Simulation summary

| Crystal | System | Theory | Remark | Result |
|---|---|---|---|---|
| Si dangling bond (backed by two Si and one O) near the interface of SiO2 on Si(001) under 1.5% biaxial tension | 0.8 Å on the silicon side of interface no. 2 | HSE06 | one site in one model | net spin moment (charge state -1) 0.00 μB; length of the Si atom's shortest bond, to O (charge state -1) 1.681 Å; intrinsic atomic orbital (IAO) charge of the Si atom (charge state -1) 0.28 e |
| an O vacancy near the interface of amorphous HfO2 on amorphous In2O3 | 2.4 Å into the amorphous In2O3 from interface 1, at a site bonded to 4 In | HSE06 | one site in one model | net spin moment (charge state +2) 0.00 μB; shortest distance across the vacancy, In-In (charge state +2) 3.38 Å |
| H_i near the a-SiO<sub>2</sub>/a-InGaZnO<sub>4</sub> interface | on the a-InGaZnO<sub>4</sub> side, 4.0 Å from interface 2, bonds: 1 O at charge +1, 1 Ga at charge -1 | HSE06 | one site in one model; its depth differs with its charge | net spin moment (charge state +1) 0.00 μB; length of the H atom's shortest bond, to O (charge state +1) 1.012 Å; intrinsic atomic orbital (IAO) charge of the H atom (charge state +1) 0.35 e |
| O-site N with added H close to the a-HfO<sub>2</sub>/a-In<sub>3</sub>GaZn<sub>2</sub>O<sub>8</sub> interface | depth in a-In<sub>3</sub>GaZn<sub>2</sub>O<sub>8</sub> = 6.4 Å, relative to interface 1 | HSE06 | one site in one model; the passivant doesn't stay bonded at the defect | net spin moment (charge state +1) 1 μB; largest Hirshfeld spin of one atom, on N (charge state +1) 0.78 μB |
| Ga on Al's site near the interface of amorphous Al2O3 on amorphous InGaZn4O7 | 0.9 Å into the amorphous Al2O3 from interface 1, at a site bonded to 4 O | HSE06 | one site in one model | net spin moment (charge state 0) 0.00 μB; length of the Ga atom's shortest bond, to O (charge state 0) 1.821 Å; intrinsic atomic orbital (IAO) charge of the Ga atom (charge state 0) 1.12 e |
| interstitial H near the interface of Al2O3 on GaN(0001) | 3.7 Å into the amorphous Al2O3 from interface 1, the Ga face, (0001), of GaN against Al2O3, bonded to 1 O at charge +1, bonded to 2 Al at charge -1 | HSE06 | one site in one model | net spin moment (charge state 0) 1 μB; length of the H atom's shortest bond, to Al (charge state 0) 1.934 Å; intrinsic atomic orbital (IAO) charge of the H atom (charge state 0) 0.01 e; largest Hirshfeld spin of one atom, on H (charge state 0) 0.30 μB |
| Ga_Al point defect close to the interface of amorphous Al<sub>2</sub>O<sub>3</sub> on amorphous InGaZnO<sub>4</sub> | layer: amorphous InGaZnO<sub>4</sub>, distance from interface 1: 0.3 Å, bonded atoms: 5 O | HSE06 | one site in one model | net spin moment (charge state 0) 0.00 μB; length of the Ga atom's shortest bond, to O (charge state 0) 1.805 Å; intrinsic atomic orbital (IAO) charge of the Ga atom (charge state 0) 1.12 e |
| O vacancy with added H near the amorphous HfO<sub>2</sub>/amorphous InGaZn<sub>4</sub>O<sub>7</sub> interface | depth in a-HfO<sub>2</sub> = 1.0 Å, relative to interface 1 | HSE06 | one site in one model | net spin moment (charge state +1) 0.00 μB; length of the H atom's shortest bond, to Zn (charge state +1) 1.546 Å; intrinsic atomic orbital (IAO) charge of the H atom (charge state +1) -0.44 e |
| near-interface V_O for SiO<sub>2</sub> on the polar c-plane faces of 4H-SiC | SiO<sub>2</sub>/4H-SiC interface #2 (C-face, (000-1)), 3.8 Å on the amorphous SiO<sub>2</sub> side, bonded to 2 Si | HSE06 | one site in one model | net spin moment (charge state 0) 0.00 μB; shortest distance across the vacancy, Si-Si (charge state 0) 2.79 Å |
| O vacancy with added N near the amorphous HfO<sub>2</sub>/amorphous InGa<sub>3</sub>Zn<sub>2</sub>O<sub>8</sub> interface | depth in a-HfO<sub>2</sub> = 0.2 Å, relative to interface 1 | HSE06 | one site in one model; the passivant doesn't stay bonded at the defect | net spin moment (charge state +4) 1 μB; length of the N atom's shortest bond, to O (charge state +4) 1.138 Å; intrinsic atomic orbital (IAO) charge of the N atom (charge state +4) 0.19 e; largest Hirshfeld spin of one atom, on N (charge state +4) 0.55 μB |
| an N vacancy near the interface of SiO2 on GaN(1-100) | 6.2 Å into the GaN from interface 2, at a site bonded to 4 Ga | HSE06 | one site in one model | net spin moment (charge state +2) 1 μB; shortest distance across the vacancy, Ga-Ga (charge state +2) 3.46 Å; largest Hirshfeld spin of one atom, on Ga (charge state +2) 0.16 μB |
| an O vacancy near the interface of Hf0.5Zr0.5O2/SiO2 on Si(001) | 1.7 Å into the amorphous SiO2 from interface 3, the second interface of SiO2 with Hf0.5Zr0.5O2, at a site bonded to 2 Si | HSE06 | one site in one model | net spin moment (charge state +2) 0.00 μB; shortest distance across the vacancy, Si-Si (charge state +2) 4.51 Å |
| Mo-site Na in free-standing 2H-MoS<sub>2</sub> single layer | - | HSE06 | the spin is unsure; such sites, shapes and spins missed their lab check | net spin moment (charge -1) 2 μB |
| threefold-coordinated Si atom bonded to one Ge, one O and one Si near the interface of SiO<sub>2</sub> with Si<sub>0.5</sub>Ge<sub>0.5</sub>(001) pseudomorphically strained to Si | distance from interface 2 into the Si<sub>0.5</sub>Ge<sub>0.5</sub>: 0.7 Å | HSE06 | one site in one model | net spin moment (charge state +1) 0.00 μB; length of the Si atom's shortest bond, to O (charge state +1) 1.592 Å; intrinsic atomic orbital (IAO) charge of the Si atom (charge state +1) 0.89 e |
| Sn_In-H complex near the amorphous Al<sub>2</sub>O<sub>3</sub>/bixbyite In<sub>2</sub>O<sub>3</sub>(001) interface | in bixbyite In<sub>2</sub>O<sub>3</sub>, 6.6 Å from interface 1 | HSE06 | one site in one model | net spin moment (charge state +2) 0.00 μB |
| O vacancy with added H near the amorphous Al<sub>2</sub>O<sub>3</sub>/amorphous InGa<sub>3</sub>Zn<sub>2</sub>O<sub>8</sub> interface | depth in a-Al<sub>2</sub>O<sub>3</sub> = 0.4 Å, relative to interface 2 | HSE06 | one site in one model; the passivant doesn't stay bonded at the defect | net spin moment (charge state +3) 0.00 μB; length of the H atom's shortest bond, to O (charge state +3) 0.975 Å; intrinsic atomic orbital (IAO) charge of the H atom (charge state +3) 0.37 e |
| Se-site B in free-standing 2H-MoSe<sub>2</sub> single layer | - | HSE06 | such sites, shapes and spins missed their lab check | net spin moment (charge -1) 0.0 μB; distance from the B atom to its nearest neighbour, Mo (charge -1) 2.11 Å; Bader charge of the B atom (charge -1) -0.32 e |
| N dangling bond (backed by three Si) near the interface of Si3N4 on Si(111) | depth in a-Si<sub>3</sub>N<sub>4</sub> = 5.1 Å, relative to interface 1 | HSE06 | one site in one model | net spin moment (charge state -1) 0.00 μB; length of the N atom's shortest bond, to Si (charge state -1) 1.718 Å; intrinsic atomic orbital (IAO) charge of the N atom (charge state -1) -1.11 e |
| O vacancy near the interface in HfO<sub>2</sub>/SiO<sub>2</sub>/Si(001) | Hf-coordinated site (CN = 3) in a-HfO<sub>2</sub>, d = 4.5 Å from interface 2, the first SiO<sub>2</sub>/HfO<sub>2</sub> junction | HSE06 | one site in one model | net spin moment (charge state 0) 0.00 μB; shortest distance across the vacancy, Hf-Hf (charge state 0) 3.36 Å |
| V_O with 2 added F near the a-HfO<sub>2</sub>/a-InGaZnO<sub>4</sub> interface | depth in a-HfO<sub>2</sub> = 0.0 Å, relative to interface 1 | HSE06 | one site in one model | net spin moment (charge state 0) 0.00 μB |
| germanium dangling bond with three silicon neighbors near the interface between SiO<sub>2</sub> and relaxed Si<sub>0.75</sub>Ge<sub>0.25</sub>(001) | distance from interface 2 into the Si<sub>0.75</sub>Ge<sub>0.25</sub>: 0.6 Å | HSE06 | one site in one model | net spin moment (charge state 0) 1 μB; length of the Ge atom's shortest bond, to Si (charge state 0) 2.402 Å; intrinsic atomic orbital (IAO) charge of the Ge atom (charge state 0) -0.12 e; largest Hirshfeld spin of one atom, on Ge (charge state 0) 0.59 μB |
| N vacancy near the interface of Al<sub>0.5</sub>Ga<sub>0.5</sub>N strained in-plane to the GaN(0001) lattice | depth 6.2 Å in GaN, interface 2 = N-polar (000-1) GaN meeting Al<sub>0.5</sub>Ga<sub>0.5</sub>N, 4 Ga nearest neighbours | HSE06 | one site in one model | net spin moment (charge state 0) 1 μB; shortest distance across the vacancy, Ga-Ga (charge state 0) 2.92 Å; largest Hirshfeld spin of one atom, on Ga (charge state 0) 0.15 μB |
| Sn replacing one Ge atom in isolated 1L puckered GeS | - | HSE06 | such sites, shapes and spins missed their lab check | net spin moment (charge 0) 0.0 μB; distance from the Sn atom to its nearest neighbour, S (charge 0) 2.60 Å; Bader charge of the Sn atom (charge 0) 1.05 e; net spin moment (charge -1) 1 μB; distance from the Sn atom to its nearest neighbour, S (charge -1) 2.57 Å; Bader charge of the Sn atom (charge -1) 1.03 e |
| an As dangling bond (backed by one As, one Ga and one In) with added F near the interface of Al2O3 on As-terminated In0.5Ga0.5As(001) | 1.3 Å into the In0.5Ga0.5As from interface 2, the lower As-terminated (001) face of In0.5Ga0.5As against Al2O3 | HSE06 | one site in one model; the passivant doesn't stay bonded at the defect; the defect moves or rebonds away from this site | net spin moment (charge state -1) 1 μB; length of the F atom's shortest bond, to Al (charge state -1) 1.705 Å; intrinsic atomic orbital (IAO) charge of the F atom (charge state -1) -0.60 e; largest Hirshfeld spin of one atom, on As (charge state -1) 0.59 μB |
| interstitial H near the interface of amorphous Al2O3 on β-Ga2O3(-201) | on the a-Al<sub>2</sub>O<sub>3</sub> side, 5.3 Å from interface 1, bonds: 1 O at charge +1, 2 Al at charge -1 | HSE06 | one site in one model | net spin moment (charge state -1) 0.00 μB; length of the H atom's shortest bond, to Al (charge state -1) 1.734 Å; intrinsic atomic orbital (IAO) charge of the H atom (charge state -1) -0.28 e |
| Cl on Se's site in free-standing monolayer MoSSe (Janus 2H) | - | HSE06 | such sites, shapes and spins missed their lab check | net spin moment (charge +1) 0.0 μB; distance from the Cl atom to its nearest neighbour, Mo (charge +1) 2.44 Å; Bader charge of the Cl atom (charge +1) -0.54 e; net spin moment (charge 0) 1 μB; distance from the Cl atom to its nearest neighbour, Mo (charge 0) 2.47 Å; Bader charge of the Cl atom (charge 0) -0.58 e |
| substitutional Sb on the B site next to V_N in suspended monolayer h-BN | - | HSE06 | such sites, shapes and spins missed their lab check | net spin moment (charge +1) 0.0 μB; distance from the Sb atom to its nearest neighbour, N (charge +1) 2.00 Å; Bader charge of the Sb atom (charge +1) 1.33 e; net spin moment (charge 0) 1 μB; distance from the Sb atom to its nearest neighbour, N (charge 0) 2.09 Å; Bader charge of the Sb atom (charge 0) 1.07 e |
| Ga dangling bond back-bonded to three As atoms near the HfO<sub>2</sub>/GaAs(110) interface | 0.9 Å inside GaAs from interface 1, the top GaAs (110) surface capped by HfO<sub>2</sub> | HSE06 | one site in one model | net spin moment (charge state -1) 0.00 μB; length of the Ga atom's shortest bond, to As (charge state -1) 2.642 Å; intrinsic atomic orbital (IAO) charge of the Ga atom (charge state -1) -0.25 e |
| N2 on Se's site in free-standing monolayer 2H-WSe2 | - | HSE06 | the same atoms are lower as another defect; such sites, shapes and spins missed their lab check | net spin moment (charge +1) 1 μB; net spin moment (charge 0) 2 μB; net spin moment (charge -1) 1 μB; net spin moment (charge -2) 0.0 μB |
| interstitial Te inside the layer of free-standing monolayer GaTe | - | HSE06 | the same atoms are lower as another defect; such sites, shapes and spins missed their lab check | net spin moment (charge +1) 1 μB; net spin moment (charge 0) 0.0 μB; net spin moment (charge -1) 1 μB; net spin moment (charge -2) 0.0 μB |
| H interstitial defect in the vicinity of the monoclinic HfO<sub>2</sub>(001)/a-SiO<sub>2</sub> interface | on the a-SiO<sub>2</sub> side, 3.2 Å from interface 2, bonds: 1 O at charge +1, 1 Si at charge -1 | HSE06 | one site in one model | net spin moment (charge state 0) 1 μB; intrinsic atomic orbital (IAO) charge of the H atom (charge state 0) 0.01 e; largest Hirshfeld spin of one atom, on H (charge state 0) 0.87 μB |
| interstitial N inside the layer in free-standing monolayer 2H-MoTe2 | - | HSE06 | the same atoms are lower as another defect; such sites, shapes and spins missed their lab check | net spin moment (charge +1) 0.0 μB; distance from the N atom to its nearest neighbour, Mo (charge +1) 2.11 Å; Bader charge of the N atom (charge +1) -1.09 e; net spin moment (charge 0) 1 μB; distance from the N atom to its nearest neighbour, Mo (charge 0) 2.09 Å; Bader charge of the N atom (charge 0) -1.14 e |